First-principles data

We ran PBE0-D4//rev-vdW-DF2 on the sublimation 1/2 Al2(C4H11N2)2(Me)4(s) → AlC6H17N2(g) (C4H11N2 has SMILES CC(C)(C)N[NH-]) (molecular crystal, space group Pca21, 4 formula units per primitive cell, hypothetical packing copied from the Ga analogue, an ordered model of a disordered crystal) (remark: the same calculation in rev-vdW-DF2 missed its lab check on differences between like compounds) and found that its static-lattice sublimation energy is 153.6 kJ/mol and its enthalpy of sublimation at 298 K, estimated as the static sublimation energy minus 2RT is 148.6 kJ/mol.

When wurtzite GaN containing 16.7 at.% indium relative to total cations ((0001) film at -2% biaxial strain, one quasi-random Ga40In8N48 cell) is calculated with r2SCAN+rVV10 (remark: not checked against measurements), the unit-cell parameter a is 3.172 Å and the lattice parameter c is 5.319 Å.

When one HF molecule in FSG dielectric (SiOF) with [F] = 7 at.% (Si$_{36}$F$_8$O$_{68}$) (at one cell's bottleneck, in a ring of 6 Si and 6 O atoms, centred 2.26 Å from the nearest atom of the undisturbed glass, closest contact H to O 1.56 Å) is calculated with r2SCAN+rVV10 (remark: the glass is a bond-switching model), the hop distance over the barrier is 4.9 Å, the maximum displacement of any glass atom between the initial and final states of the hop is 0.3 Å, the single-hop migration barrier from the shallower site (coarser settings) is 0.48 eV and the hopping barrier for that one jump from its deeper minimum, using coarser settings is 0.50 eV.

When the point defect As$_\text{Pb}$ in lead zirconate titanate 50/50 (R3m, No. 160) (on the 3a site with 9 O neighbours at a mean 2.77 Å, with the pure elements as reservoirs) is calculated with DFT-HSE06 (remark: not checked against measurements), the midgap formation energy is 0.17 eV, the most stable charge state with the Fermi level at midgap is 1 e, the ΔE$_f$(q = +3) with the Fermi energy at the VBM is -2.73 eV, the ΔE$_f$(q = +1) with the Fermi energy at the VBM is -1.80 eV and the ΔE$_f$(q = 0) with the Fermi energy at the VBM is 1.45 eV.

We ran RPBE//rev-vdW-DF2 on copper dibromide (C2/m, No. 12) (remark: not checked against measurements; has imaginary modes; open d shells are described poorly without a U) and found that its harmonic-phonon reaction enthalpy for formation from solid Cu and Br$_2$ gas (298 K, 1 bar) is -0.269 eV atom⁻¹.

We ran BEEF-vdW on rescaled rev-vdW-DF2 geometries on Si-terminated NbSi$_2$(10$\bar{1}$2) with one Nb atom 3.3 Å below the surface replaced by Ti (remark: the same calculation in rev-vdW-DF2 missed its lab check on pure metals) and found that its energy to replace one niobium atom with titanium using the elemental solids as reservoirs is -0.01 eV and its impurity segregation energy, E(this site) − E(same site type 4.1 Å deep) is -0.11 eV.

When the gas-phase reaction AlH2(CH2CHCH2) → AlH(CH2CHCH2) + H is calculated with r2SCAN+rVV10//PBE0-D3(BJ) (remark: not checked against measurements), the reaction enthalpy at 298 K is 320.3 kJ/mol.

When the point defect Fe$_\text{i}$ in alpha-quartz silicon(IV) oxide (P3$_2$21, No. 154) (net spin 3 μB at charge -1 and 2 μB at charge -2, in a metastable form at charge -1) is calculated with HISS (remark: a real capture probably passes through an excited state; such barriers missed their lab check, and real ones can be far lower), the classical barrier to electron trapping by the defect in charge state -1, from configuration-coordinate curves is 0.00 eV and the nonradiative electron capture barrier in the Marcus approximation, charge state -1 before capture is 0.00 eV.

We ran ωB97X-D3(BJ) on the transition state of the gas-phase protolysis SiCl(CH3)3 + HCl → SiCl2(CH3)2 + CH4 (singlet path) and found that its imaginary frequency magnitude is 424 cm-1, its length of the additional Si-H bond between the two reactants is 1.82 Å, its bond order (Mayer) of the additional Si···H bonding interaction between the reactants is 0.16 and its Hirshfeld charge of the first reactant fragment is 0.26 e.

We ran rev-vdW-DF2//r2SCAN+rVV10 on the reaction Ga (adatom) + In (top layer) → Ga (top layer) + In (adatom) (an adatom's exchange into the top layer) on clean InAs (110) facet (1.57 nm² cell) (remark: not checked against measurements) and found that its net energy change on reaction, ΔE is -0.32 eV.

We ran r2SCAN-D4//ωB97X-D3(BJ) on the gas-phase ion-pair formation e⁻ + SiCpMe → SiMe⁺ + Cp⁻ + e⁻ (remark: not checked against measurements) and found that its minimum energy thermochemically required for the reaction at 0 K is 8.40 eV.

We ran r2SCAN+rVV10//rev-vdW-DF2 on the dissociation of adsorbed C$_6$H$_6$ into adsorbed cyclo[CCHCHCHCHCH] and adsorbed H on Ru(0001) (remark: not checked against measurements) and found that its surface reaction energy ΔE, each adsorbate in its own cell is 0.26 eV.